Simulation summary

[PBEsol on rescaled r2SCAN geometries] tantalum(III) nitride (TaN) (P-62m, No. 189), P trapped at a vacancy of Ta, the lowest of the inequivalent Ta sites, P next to 3 N, including the vacancy's formation, P taken from PH3 with release of H2, removed Ta referred to the pure element (remark: not checked against measurements): solution energy without ZPE correction = 3.71 eV, ZPE-corrected solution energy (ZPE from r2SCAN) = 3.54 eV
[r2SCAN meta-GGA] hafnium diboride (HfB₂) (P6/mmm, No. 191), Bi(Hf) center (remark: not checked against measurements; may not be converged with the cell's size): defect formation energy of dissolved Bi, chemical potentials fixed by bulk Bi and bulk Hf = 9.25 eV
[RPBE on r2SCAN geometries] ruthenium monosilicide (RuSi) (Pm-3m, No. 221), Ge(Ru) center, rich limits set by the pure elements or spontaneous vacancies, ignoring other compounds (remark: not checked against measurements; may not be converged with the cell's size): Ge impurity formation energy in the Ru-rich limit, referenced to bulk Ge = 3.91 eV, Ge impurity formation energy in the Si-rich limit, referenced to bulk Ge = 3.44 eV
[r2SCAN meta-GGA] aluminium (Al) (Fm-3m, No. 225), Brᵢ center, most stable site, Br next to 4 Al, Br taken from Br2 gas (remark: not checked against measurements; the small cell strains the interstitial, raising its energy): solution energy without ZPE correction = 4.88 eV, ZPE-corrected solution energy = 4.91 eV
[RPBE on r2SCAN geometries] nickel disilicide (NiSi₂) (Fm-3m, No. 225), Cu(Si) center (remark: not checked against measurements): defect formation energy of dissolved Cu, chemical potentials fixed by bulk Cu and bulk Si = -0.29 eV
[r2SCAN meta-GGA] an extra W atom in amorphous SiO2 of ordinary density, built by bond switching, charge +3, Fermi level at mid-gap, mean over cells' lowest sites (remark: not checked against measurements; the glass is a bond-switching model): solution energy referenced to bulk W = 9.61 eV, solution energy with a gas-phase W atom as reference = 1.69 eV
[r2SCAN meta-GGA] ruthenium monoaluminide (RuAl) (Pm-3m, No. 221), Be(Al) center (remark: not checked against measurements): defect formation energy of dissolved Be, chemical potentials fixed by bulk Be and bulk Al = 1.52 eV
[RPBE on r2SCAN geometries] dipalladium silicide (Pd₂Si) (P-62m, No. 189), Sn(Si) center, the lowest of the inequivalent sites (remark: not checked against measurements): defect formation energy of dissolved Sn, chemical potentials fixed by bulk Sn and bulk Si = 0.42 eV
[r2SCAN meta-GGA] niobium trialuminide (NbAl₃) (I4/mmm, No. 139), N trapped at a vacancy of Nb, N next to 5 Al, including the vacancy's formation, N taken from N2 gas, removed Nb referred to the pure element (remark: not checked against measurements): solution energy without ZPE correction = 2.15 eV, ZPE-corrected solution energy = 2.16 eV
[optB86b-vdW on r2SCAN geometries] niobium disilicide (NbSi₂) (P6₂22, No. 180), Co(Nb) center (remark: not checked against measurements): defect formation energy of dissolved Co, chemical potentials fixed by bulk Co and bulk Nb = 2.06 eV
[r2SCAN meta-GGA] Ti5Si3 (P63/mcm), S trapped at a vacancy of Ti, the lowest of the inequivalent Ti sites, S next to 5 Ti, including the vacancy's formation, S taken from H2S with release of H2, removed Ti referred to the pure element (remark: not checked against measurements; a site further from the vacancy may bind it more): solution energy without ZPE correction = 0.47 eV, ZPE-corrected solution energy = 0.40 eV
[r2SCAN meta-GGA] titanium diboride (TiB₂) (P6/mmm, No. 191), Fe(B) center (remark: not checked against measurements; may not be converged with the cell's size): defect formation energy of dissolved Fe, chemical potentials fixed by bulk Fe and bulk B = 5.29 eV
[optB86b-vdW on r2SCAN geometries] titanium(IV) carbide (TiC) (Fm-3m, No. 225), Ir(Ti) center, rich limits set by the pure elements or spontaneous vacancies, ignoring other compounds (remark: not checked against measurements): Ir impurity formation energy in the Ti-rich limit, referenced to bulk Ir = 2.61 eV, Ir impurity formation energy in the C-rich limit, referenced to bulk Ir = 1.75 eV
[r2SCAN meta-GGA] hafnium(III) nitride (HfN) (Fm-3m, No. 225), Fe(N) center, rich limits set by the pure elements or spontaneous vacancies, ignoring other compounds (remark: not checked against measurements): Fe impurity formation energy in the Hf-rich limit, referenced to bulk Fe = 3.13 eV, Fe impurity formation energy in the N-rich limit, referenced to bulk Fe = 4.01 eV
[PBE0-D3(BJ) on r2SCAN+rVV10 geometries] GeS₂ glass, one CH4 molecule, at one cell's lowest site, centred 2.98 Å from the nearest atom of the undisturbed glass, closest contact H to S 2.77 Å (remark: not checked against measurements; a learned potential made the glass): binding energy of the dissolved species in the host (free gas as zero, negative if bound) = -0.21 eV
[PBEsol on r2SCAN geometries] trinickel silicide (Ni₃Si) (Pm-3m, No. 221), Ru(Ni) center, rich limits set by the pure elements or spontaneous vacancies, ignoring other compounds (remark: not checked against measurements): Ru impurity formation energy in the Ni-rich limit, referenced to bulk Ru = 0.99 eV, Ru impurity formation energy in the Si-rich limit, referenced to bulk Ru = 0.28 eV
[RPBE on r2SCAN geometries] columbium (Nb) (Im-3m, No. 229), Ir(Nb) center (remark: not checked against measurements): solution energy of Ir relative to bulk Ir = -1.75 eV
[r2SCAN meta-GGA] Ti₂AlN (P6₃/mmc, No. 194), Sn(N) center (remark: not checked against measurements): heat of solution of tin (references: bulk Sn, N₂) = 10.42 eV
[r2SCAN+rVV10 on r2SCAN geometries] extra Rb atom in porous organosilicate glass (SiCOH) with two methyl groups to three Si, charge +1, Fermi level at mid-gap, mean over cells' lowest sites (remark: not checked against measurements; the glass is a bond-switching model): solution energy referenced to bulk Rb = -1.99 eV, solution energy with a gas-phase Rb atom as reference = -2.82 eV
[PBEsol on r2SCAN geometries] gold dialuminide (AuAl₂) (Fm-3m, No. 225), Zn(Au) center (remark: not checked against measurements): defect formation energy of dissolved Zn, chemical potentials fixed by bulk Zn and bulk Au = 1.48 eV
[r2SCAN+rVV10 on rescaled r2SCAN geometries] niobium diboride (NbB₂) (P6/mmm, No. 191), Cl trapped at a vacancy of B, Cl next to 1 B, including the vacancy's formation, Cl taken from Cl2 gas, removed B referred to the pure element (remark: not checked against measurements; the real crystal is probably full of vacancies, unlike this ideal one): solution energy without ZPE correction = 7.97 eV, ZPE-corrected solution energy (ZPE from r2SCAN) = 8.01 eV
[RPBE on r2SCAN geometries] Pd_i in amorphous W₄N, relaxed from the largest voids, mean over sites (remark: not checked against measurements; a learned potential made the glass; an estimate, as the glass settled further at some sites): solution energy referenced to bulk Pd = 0.82 eV
[r2SCAN meta-GGA] tantalum(IV) carbide (TaC) (Fm-3m, No. 225), Sb(C) center, rich limits set by the pure elements or spontaneous vacancies, ignoring other compounds (remark: not checked against measurements; may not be converged with the cell's size): Sb impurity formation energy in the Ta-rich limit, referenced to bulk Sb = 7.93 eV, Sb impurity formation energy in the C-rich limit, referenced to bulk Sb = 8.56 eV
[RPBE on r2SCAN geometries] hafnium(IV) carbide (HfC) (Fm-3m, No. 225), Rhᵢ center (remark: not checked against measurements; it pushes an atom of C off its site): solution energy of Rh relative to bulk Rh = 7.04 eV